Calculated properties

## antifluorite beryllium carbide
HSE06 results
calculated band gap: 1.94 eV

## B2 cobalt aluminide [Pm-3m, #221], (001)-plane biaxial strain: -0.8%
PBE results
density of states within about 0.2 eV of the Fermi level: 0.443 states/eV per atom
mean Fermi velocity: 3.111 10⁵ m/s
Drude plasma energy (mean over directions): 3.958 eV
Drude plasma energy (in the basal plane): 3.888 eV
Drude plasma energy (along c): 4.094 eV
resistivity times mean free path, ρλ (mean over directions): 17.30 10⁻¹⁶ Ω m²

## titanium aluminum boride (Ti3AlB) [Pm-3m, #221]
PET-MAD-S 1.6 (machine-learned potential) results
energy of formation: -0.41 eV/atom

## thallium yttrium telluride (TlYTe2) [R-3m, #166]
PBEsol results
density: 6.933 g/cm³
mean distance to the nearest neighbour: 3.141 Å
lattice constant a: 4.356 Å
lattice constant c: 23.99 Å
mean distance from the Tl site to its 6 nearest neighbours: 3.374 Å
measured: density 6.49 g/cm³ (α-NaFeO2 type, X-ray density), a = 4.47, c = 24.32 Å (α-NaFeO2 type)